At the r2SCAN+rVV10 level, the reaction Si-H + NH3 → Si-NH2 + H2 of one molecule with one Si-H bond in non-crystalline SiC hydrogenated to 42 at.% H (cell formula Si40C44H60) (at one 1.5 Å bond picked for a low product, with the attacked Si bonded to 1 H and 3 C, and the leaving H to 1 Si) (remark: the glass is a bond-switching model) shows a ZPE-corrected minus uncorrected reaction energy (relative to the free gas and the empty glass, by-product released to the gas phase) of -0.14 eV.
At the r2SCAN+rVV10 level, the etch step *RuO2Cl + *Cl → RuO2Cl2(g) (the Ru is an adatom, and takes Cl from the terrace) on Ru(0001) with 1.0×10¹⁴ cm⁻² Cl adsorbed on the terrace (1.01 nm² cell) (remark: the initial surface has a lower form) shows a ΔZPE for the step to the separated products of -0.02 eV.
According to r2SCAN+rVV10, the ligand transfer F* + Si(CH3)4 → CH3* + SiF(CH3)3, which hands CH3 to a top La atom (originally bonded to 9 F) on LaF3(0001) (1.33 nm² cell) (remark: other bonds change too) has a zero-point vibrational energy correction to the overall reaction energy, separated reactants to separated products of -0.04 eV.
According to r2SCAN+rVV10, the reaction SiH3(NiPr2) → SiH3* + NiPr2* (dissociative adsorption) on clean Ir(111) (1.02 nm² cell) (remark: a structure isn't fully relaxed; crowded by its periodic images; other bonds change too) has a zero-point energy correction to the reaction energy from the separated reactants to the product of -0.13 eV.
At the r2SCAN+rVV10 level, the reaction Zr-O + HF → Zr-F + H-O of one molecule with one Zr-O bond in amorphous Zr2Al2O7 (at one 2.03 Å bond picked for a low transition state, with the attacked Zr bonded to 7 O, and the leaving O to 1 Al and 2 Zr at angles of 104° and 129° to the bond) (remark: a learned potential made the glass; other bonds change too; the molecule falls apart with no barrier; the attacked bond doesn't fully break) shows a reaction-energy zero-point correction ΔZPE (free gas and pristine glass as reference) of 0.11 eV.
According to r2SCAN+rVV10, the reaction RuO4 → RuO3* + O* (dissociative adsorption) on clean Cu(111) (0.88 nm² cell) (remark: a structure isn't fully relaxed) has a zero-point energy correction to the reaction energy from the separated reactants to the product of -0.04 eV.
At the r2SCAN+rVV10 level, the etch step (*Ge)2(*SiH)GeH + H2O2(g) → (*Ge)(*SiH)GeH(OH) + *Ge(OH) (H2O2 breaking the Ge-Ge back bond) on Si0.5Ge0.5(100)-2×1 capped with one H per dimer atom (1.22 nm² cell) (remark: one random arrangement of the alloy; other bonds change too) shows a zero-point energy correction to the reaction energy, from separated reactants to product of 0.04 eV.
According to r2SCAN+rVV10, the reaction O-H* + (O)2BCl* → (O)3B* + HCl (later ligand exchange; following O-H* + BCl3 → O-BCl2* + HCl and then O-H* + O-BCl2* → (O)2BCl* + HCl; the grafted B is bonded to two O of the surface) on amorphous SiO2 with 4.1 OH/nm² (1.45 nm² cell) (remark: may be largely strain; one patch of a glass that a learned potential made) has a zero-point vibrational contribution to the energy of reaction to the separated products of -0.12 eV.
At the r2SCAN+rVV10 level, the etch step (*Si)SiH3 + H(g) → *Si• + SiH4(g) (H• breaking the last Si-Si back bond; once the site has reacted with 2 H2) on Si(110) surface with each topmost Si atom bonded to one H atom (1.25 nm² cell) (remark: may include the relief of strain in an etched pit) shows a zero-point contribution to ΔE_rxn from separated reactants to separated products of 0.13 eV.
At the r2SCAN+rVV10 level, the etch step HF(g) → F (on 1 Sn) + H (on 1 O) (HF splitting its H-F bond, starting over Sn and O) on bare rutile-phase SnO2(110) slab (1.29 nm² cell) (remark: sensitive to the slab's thickness) shows a zero-point energy correction to the reaction energy, from separated reactants to product of 0.12 eV.
According to r2SCAN+rVV10, the etch step *Al + *OH + HCl(g) + H2O(g) → *Al-Cl + H2O(g) + H2O(g) (HCl turning OH into H2O, with H2O as the proton's relay) on amorphous Al2O3 with an OH coverage of 7.2 nm⁻² (1.11 nm² cell) (remark: one patch of a glass that a learned potential made; other bonds change too; the surface is metastable, as it has a lower form) has a zero-point vibrational energy correction to the overall reaction energy, separated reactants to separated products of 0.05 eV.
At the r2SCAN+rVV10 level, the reaction Cl* + H* → HCl(g) (recombinative desorption) at neighbouring atoms of two dimers in one row (Ge-Cl and Ge-H) on otherwise H-passivated Ge(001)-(2×1) surface with the first atom dimerized with a single P atom (no H on P, 2.56 nm² cell) shows a zero-point vibrational contribution to the energy of reaction to the separated products of -0.06 eV.
According to r2SCAN+rVV10, the ligand transfer F* + BCl3 → Cl* + BFCl2, which hands Cl to a top Zr atom (originally bonded to 6 F; already with 2 Cl in place of as many F) on β-ZrF4(100) surface (1.54 nm² cell) (remark: other bonds change too) has a zero-point vibrational energy correction to the overall reaction energy, separated reactants to separated products of 0.02 eV.
At the r2SCAN+rVV10 level, the reaction N-H* + N-AlMe(OiPr)* → (N)2Al(OiPr)* + CH4 (later ligand exchange; following N-H* + AlMe2(OiPr) → N-AlMe(OiPr)* + CH4; the grafted Al is bonded to one N and one NH2 of the surface) on NH2- and H-covered AlN(10-10), each outermost Al bearing one NH2 and each outermost N one H (0.93 nm² cell) (remark: may be largely strain) shows a zero-point vibrational contribution to the energy of reaction to the separated products of -0.06 eV.
At the r2SCAN+rVV10 level, the reaction Cl* + H* → HCl(g) (recombinative desorption) at the two atoms of one dimer (Si-Cl and Si-H) on otherwise adsorbate-free Si(001) 2×1 surface with one Sn atom in the subsurface directly under the adsorption site (2.36 nm² cell) shows a zero-point vibrational contribution to the energy of reaction to the separated products of -0.08 eV.
According to r2SCAN+rVV10, the reaction Hf-O + HF → Hf-F + H-O of one molecule with one Hf-O bond in amorphous phase of HfAl2O5 (at one 2.29 Å bond picked as typical, with the attacked Hf bonded to 7 O, and the leaving O to 3 Hf at angles of 94° and 103° to the bond) (remark: a learned potential made the glass; other bonds change too; the molecule falls apart with no barrier) has a reaction-energy zero-point correction ΔZPE (free gas and pristine glass as reference) of 0.13 eV.
At the r2SCAN+rVV10 level, the reaction 2 As (top layer) → As2(g) + a dimer vacancy (desorption of a group V dimer) at the two atoms of one dimer (bare As and bare As) on clean GaAs(001)-β2(2×4), strained by −3.0% in its plane (the dimer is a top one, 2.40 nm² cell) (remark: for the first to leave a perfect terrace) shows a zero-point vibrational contribution to the energy of reaction to the separated products of -0.04 eV.
According to r2SCAN+rVV10, the reaction Si-H + H2O → Si-OH + H2 of one molecule with one Si-H bond in hydrogenated amorphous silicon, with 10% H (modelled as H12Si108) (at one 1.5 Å bond picked for a low transition state, with the attacked Si bonded to H at 1.50, Si at 2.32, Si at 2.37 and Si at 2.38 Å, and the leaving H to 1 Si) (remark: a learned potential made the glass; some cells of the glass have a lower form) has a ZPE-corrected minus uncorrected reaction energy (relative to the free gas and the empty glass, by-product released to the gas phase) of -0.15 eV.
According to r2SCAN+rVV10, the etch step (*N)2(*NH)Si(NH2) + HF(g) → (*N)2(*NH)SiF + NH3(g) (HF replacing NH2) on non-crystalline Si3N4 with surface concentrations [NH2] = 4.3 nm⁻² and [NH] = 4.3 nm⁻² (at the Si that starts bonded to N at 1.71, N at 1.71, N at 1.81 and N at 1.85 Å, whose 1.71 Å bond breaks, 1.16 nm² cell) (remark: its edge-sharing tetrahedra may be unusually reactive; one patch of a glass that a learned potential made; one site of one small amorphous model; other bonds change too; the surface is metastable, as it has a lower form) has a zero-point contribution to ΔE_rxn from separated reactants to separated products of 0.04 eV.
At the r2SCAN+rVV10 level, the etch step CCl4(g) → CCl3 (on 2 Ta) + Cl (on 1 Ta), where the CCl3 is held only through its Cl, with no bond from its C to the surface (CCl4 breaking its C-Cl bond) on bare cubic TaN(100), distorted (1.54 nm² cell) (remark: a far lower form of the product probably exists; its electronic state is in doubt; the ideal slab's distortion is peculiar to this cell) shows a zero-point energy correction to the reaction energy, from separated reactants to product of -0.03 eV.
At the r2SCAN+rVV10 level, the reaction O-H* + O-Hf(NEtMe)3* → (O)2Hf(NEtMe)2* + HNEtMe (later ligand exchange; following O-H* + Hf(NEtMe)4 → O-Hf(NEtMe)3* + HNEtMe; the grafted Hf is bonded to two O of the surface) on amorphous InGaZnO4 with 6.9 OH/nm² (1.16 nm² cell) (remark: may be largely strain; one patch of a glass that a learned potential made; other bonds change too) shows a zero-point vibrational contribution to the energy of reaction to the separated products of 0.07 eV.
At the r2SCAN+rVV10 level, the etch step *PtF2 + *F → PtF3(g) (the Pt is an adatom, and takes F from the terrace) on Pt(111) with 3.7×10¹⁴ cm⁻² F adsorbed on the terrace (1.07 nm² cell) (remark: its electronic state is in doubt; the open-shell product is less sure) shows a ΔZPE for the step to the separated products of -0.03 eV.
At the r2SCAN+rVV10 level, the etch step *Hf + *OH + HF(g) + H2O(g) → *Hf-F + H2O(g) + H2O(g) (HF turning OH into H2O, with H2O as the proton's relay) on aminated monoclinic HfO2(001) with 3.8 nm⁻² of bridging NH2 and 3.8 nm⁻² of bridging OH (1.06 nm² cell) (remark: other bonds change too; the surface is metastable, as it has a lower form) shows a zero-point vibrational energy correction to the overall reaction energy, separated reactants to separated products of 0.00 eV.
At the r2SCAN+rVV10 level, the ligand transfer F* + Sn(acac)2 → acac* + SnF(acac), which hands acac to a top Zn atom (originally bonded to 4 F and 1 O) on fluorinated w-ZnO(10-10) (11.9 F/nm²) (1.34 nm² cell) (remark: the product has a lower form; the surface is metastable, as it has a lower form) shows a zero-point vibrational energy correction to the overall reaction energy, separated reactants to separated products of 0.01 eV.